Calculated properties

crystal	symmetry	system	method	remark	result
In<sub>3</sub>GaN<sub>4</sub>	I-42m, No. 121	-	BLYP+D3(BJ)	-	mean atomic volume 15.1 Å^3/atom
In2TeSe	P-6m2	Zn substituting for In (next to 1 In and 3 Te), 1 in 16	rev-vdW-DF2	doubtful	net spin magnetization integrated over the cell 0.176 μ_B; largest atomic spin magnetic moment 0.007 μ_B
Ti<sub>4</sub>RuNi<sub>3</sub>	P4/mmm, No. 123	Pt incorporated on the Ni sublattice (site 2 of 3), 1 in every 12 substituted	hybrid DFT (HSE06)	-	density of states within about 0.4 eV of the Fermi energy 0.833 states/eV per atom
InCr4CoSe8	F-43m	neutral Co-on-Se antisite (next to 1 Co and 3 Cr), 28-atom cell	DFT (r2SCAN)	-	density of states within about 0.4 eV of the Fermi energy 0.251 states/eV per atom; near-E<sub>F</sub> spin polarization 39.63 %; net spin magnetization integrated over the cell 20.97 μ_B; largest atomic spin magnetic moment 3.179 μ_B
AuBiOS	Cmme, No. 67	N incorporated on the O sublattice, 12.5% N-doped	hybrid DFT (HSE06)	-	density of states within about 0.4 eV of the Fermi energy 0.105 states/eV per atom
La6ZnBi2	P-62m	-	PET-OMat-S (machine-learned potential)	-	heat of formation -0.52 eV per atom
orthorhombic BeSiN<sub>2</sub>	-	Cl incorporated on the N sublattice (site 1 of 2), 3.12% Cl-doped	hybrid DFT (HSE06)	-	calculated largest energy gap near the Fermi level 3.445 eV; calculated ε(lowest unoccupied) − ε(highest occupied) 2.757 eV
Y<sub>3</sub>Ag<sub>8</sub>	C2/m, No. 12	-	HISS	-	calculated E<sub>g</sub> 0.00 eV
IrAu<sub>2</sub>Zn<sub>6</sub>	C2/m, No. 12	-	SevenNet-l3i5 (machine-learned potential)	-	mean atomic volume 15.2 Å^3/atom
Ca<sub>4</sub>MgAu	F-43m, No. 216	Li incorporated on the Mg sublattice, 1 in every 4 substituted	DFT (PBEsol)	-	density of states within about 0.4 eV of the Fermi energy 0.935 states/eV per atom
Sc<sub>5</sub>C	R-3m, No. 166	O incorporated on the C sublattice, 1 in every 4 substituted	DFT (r2SCAN)	-	a-axis lattice constant 3.282 Å; c-axis lattice parameter 40.73 Å; average distance from the impurity site to the 6 nearest atoms 2.279 Å; relative variation of the volume per atom -2.186 %
CoAl<sub>3</sub>	P-3m1, No. 164	-	DFT (r2SCAN)	-	a-axis lattice constant 2.790 Å; c-axis lattice parameter 8.285 Å; crystal density 4.158 g/cc; average distance from each atom to its closest neighbor 2.531 Å; shortest interatomic distance 2.444 Å
Cs<sub>2</sub>MgSnS<sub>4</sub>	I-42m, No. 121	-	PBE0-1/3	-	calculated E<sub>g</sub> 4.91 eV
SnSi<sub>2</sub>Ge<sub>3</sub>	Cc, No. 9	-	DFT (r2SCAN)	-	a-axis lattice constant 7.008 Å; b 12.16 Å; c-axis lattice parameter 6.999 Å
La<sub>4</sub>Cu<sub>2</sub>O	I4/mmm, No. 139	-	DFT (r2SCAN)	-	mean atomic volume 25.6 Å^3/atom
V<sub>3</sub>C	Pmmn, No. 59	-	DFT (PBEsol)	-	mean atomic volume 11.3 Å^3/atom
monoclinic WCoSr<sub>2</sub>O<sub>6</sub>	-	vanadium atom occupying a tungsten lattice site, sublattice concentration 1/4	WC	-	net spin magnetization integrated over the cell 13 μ_B; largest atomic spin magnetic moment 2.671 μ_B
ZrTiSe<sub>4</sub>	P2/m, No. 10	S incorporated on the Se sublattice (next to 2 Ti and 1 Zr), 1 in every 16 substituted	rVV10	-	density of states within about 0.4 eV of the Fermi energy 0.295 states/eV per atom
RbHS	Cmcm, No. 63	neutral Rb-site vacancy, 24-atom simulation cell, with respect to the elemental phases	optB88-vdW	doubtful: it includes the strain energy of another functional's geometry	E<sub>f</sub> 4.05 eV
Y<sub>2</sub>Co<sub>2</sub>Ga	P4/mbm, No. 127	-	DFT (r2SCAN)	doubtful: it relaxed to a cell whose proportions differ from the given one's by over 8%	incompressibility 71 GPa
K<sub>2</sub>Sc<sub>2</sub>As<sub>2</sub>O	I4/mmm, No. 139	neutral O-site vacancy, 35-atom simulation cell	DFT (PBEsol)	-	density of states within about 0.4 eV of the Fermi energy 0.199 states/eV per atom
GaAlNP	Pmc2<sub>1</sub>, No. 26	-	hybrid DFT (HSE06)	-	calculated direct band gap 1.131 eV; harmonic mean of the directional hole effective masses 0.466 m_e
Au<sub>2</sub>LiPO<sub>4</sub>	I-4, No. 82	-	MACE-MPA-0 (machine-learned potential)	-	heat of formation -1.31 eV per atom
CaPd<sub>2</sub>Zn<sub>2</sub>	I4/mmm, No. 139	-	DFT (PBEsol)	-	heat of formation -0.55 eV per atom